Q: What does MACE-MPA-0 (machine-learned potential) give for SnGe [Fmmm] (+3% biaxial strain in the (001) plane)?
A: The volume per atom is 24.1 Å³ per atom.